Within MACE-MPA-0 (machine-learned potential), Zn substituting for Al (11-fold site) in Pt2Al3 (P-3m1) (1 in 27) is found to have a ΔE_sub of 0.9 eV.
A (100)-oriented surface of bismuth oxyselenide (C2/c) (16.5 Å slab) was studied in PBEsol, where its surface energy per unit area equals 0.2 J/m².
La₂Ni₃Au₄ (Fmmm) was studied in MS-PBEl, where its electronic density of states near the Fermi level (within about 0.4 eV) equals 0.555 states/eV per atom.
SrHfB₂C₂ (P3̄m1) was studied in r2SCAN, where its electronic density of states near the Fermi level (within about 0.4 eV) equals 0.176 states/eV per atom.